| Crystal | Symmetry | Case | Functional | Remark | Result |
|---|---|---|---|---|---|
| Heusler Ru2TiSn | Fm-3m | temperature: 300 | r²SCAN | - | c-axis lattice thermal conductivity at room temperature from the Boltzmann transport equation with r2SCAN 19.81 W/(m K); r2SCAN gain in phonon thermal conductivity at room temperature with all elements monoisotopic 23.2 % |
| L11 PtCu | R-3m | - | r²SCAN | - | ΔH_f -0.18 eV per atom |
| AgCu3O2 | R-3m | temperature: 300 | r2SCAN+U | - | c-axis lattice thermal conductivity at room temperature from the Boltzmann transport equation with r2SCAN+U 3.21 W/(m K) |
| copper zinc vanadium oxide CuZnVO4 | Imma | - | r2SCAN+U | the magnetic order is undecided | largest site-resolved magnetic moment 0.80 μ_B; magnetic polarization J 0.00 T; energy of the lowest non-ferromagnetic order relative to the ferromagnetic state -15 meV per magnetic atom |
| Ba5Nb2O9 | I4/mmm | - | r²SCAN | - | volume 16.8 Å³ per atom |
| Po2Te | P-3m1 | - | r²SCAN | - | rms Fermi velocity 12.52 10⁵ m/s; a-axis plasma frequency 7.22 eV; ħω_p,b 7.22 eV; plasma frequency for light polarized along c 7.58 eV |
| strontium osmium rhodium boride SrOs3RhB4 | P2 | (10-1) facet | r²SCAN | - | E_vac − E_F 2.55 eV |
| La6Ni6P16S | R3m | - | r²SCAN | - | shear modulus μ 63 GPa; E-modulus 157 GPa |
| CsGaP2 | P21 | temperature: 900, bands: hse06, carriers: holes, doping: 19 | strained cells' stresses (r2SCAN) | - | longitudinal elastic modulus (AMSET input) 63 GPa |
| As3Se2 | R-3m | - | r2SCAN+rVV10 | - | K_0 42 GPa |
| intermetallic NbRu4Ga3 | Im-3m | (310) facet | r²SCAN | - | γ_surf 2.50 J m-2 |
| ScGaAs2 | Pna21 | - | r²SCAN | - | calculated density 4.59 g cm⁻³; atomisation energy per atom 3.87 eV per atom |
| magnesium niobium oxide MgNbO3 | R-3 | (10-17) facet | r²SCAN | - | VBM depth below vacuum 3.60 eV |
| NaBaMgGeN3 | C2/m | - | r²SCAN | - | ΔH_f -0.62 eV per atom |
| beryllium tungsten oxide BeWO4 | I-4 | - | HSE06 | - | calculated smallest direct gap 6.48 eV |
| CuFe4AlS8 | F-43m | - | r²SCAN | - | largest site-resolved magnetic moment 3.59 μ_B; magnetic polarization J 0.00 T; absolute spin polarisation at the Fermi level 0.00 %; energy of the lowest non-ferromagnetic order relative to the ferromagnetic state -116 meV per magnetic atom |